Calculated properties

| Crystal | Symmetry | Method | E_f [eV/atom] | measured |
|---|---|---|---|---|
| Cu2MoO5 | C2/m | DFT-r2SCAN | -1.40 | - |
| C15H14N2O4 | C2/c | r²SCAN+rVV10 | -0.23 | - |
| MgSnGeO5 | C2/c | DFT-r2SCAN | -2.06 | - |
| LiPt2Al | I4/mmm | DFT-r2SCAN | -1.01 | - |
| KHg | P-1 | DFT-r2SCAN | -0.27 | formation enthalpy -54.4 kJ/mol |
| Sr2Pd5Cu5 | Pmmm | DFT-r2SCAN | -0.34 | - |
| Zr3Fe3GaGe2 | P-62m | DFT-r2SCAN | -0.53 | - |
| Pd6Si5 | P21/m | DFT-r2SCAN | -0.53 | - |
| Tl6RuF12 | P-1 | DFT-r2SCAN | -1.98 | - |
| BaLaPt8B2 | P6/mmm | DFT-r2SCAN | -0.75 | - |
| RbAtCl4 | I4/mcm | r²SCAN+rVV10 | -1.17 | - |
| Mg2Pt2In | Immm | DFT-r2SCAN | -0.73 | - |
| Na2HgSnI6 | R3 | r²SCAN+rVV10 | -0.80 | - |
| SrTi3(BO3)4 | C2 | r²SCAN+U | -3.02 | - |
| K2In3Cl8 | C2/m | r²SCAN+rVV10 | -1.60 | - |
| PuCo2Si2 | I4/mmm | DFT-r2SCAN | -0.63 | - |
| Tl3In4GaI8 | R-3m | r²SCAN+rVV10 | -0.52 | - |
| YNiCu4 | P-6m2 | DFT-r2SCAN | -0.22 | - |
| RhIrPt2 | P4/nmm | DFT-r2SCAN | -0.01 | - |
| ZrAuZnSn | Pmmm | DFT-r2SCAN | -0.42 | - |
| Y4TeS2 | R-3m | r²SCAN+rVV10 | -1.76 | - |
| Ba2Zn3 | Cmcm | DFT-r2SCAN | -0.18 | - |
| Na2CaFeO4 | I-4 | r²SCAN+U | -1.97 | - |
| Sc2Rh5ZnSi2 | P4/mbm | DFT-r2SCAN | -0.98 | - |